Computed values

D03-ordered AlFe3, under biaxial strain of -1% in the (001) plane by HSE => net magnetic moment μ 2.1 Bohr magnetons per atom; vs measured: unstrained AlFe3 (Fm-3m): saturation moment per atom 1.3 μB
Ba3As2P4N8O6 in P-1, no. 2, [001] axis strained uniaxially by -2.4% by HSE => computed direct band gap 5.396 eV, total energy per atom referenced to zero strain 3.916 meV per atom, uniaxial stress (tension positive) -3.784 GPa
Cu2Cd2Ca3As4 in P-3m1, no. 164 by DFT-LDA (remark: doubtful: the gap is so narrow that the bands may be crossed or inverted) => computed direct band gap 0.098 eV
Mg2Hg2ZnS5 in R3m, -2.25% biaxial strain in the (11-20) plane by MACE-MPA-0 (machine-learned potential) => total energy per atom referenced to zero strain 6.661 meV per atom, mean in-plane stress (negative in compression) -1.944 GPa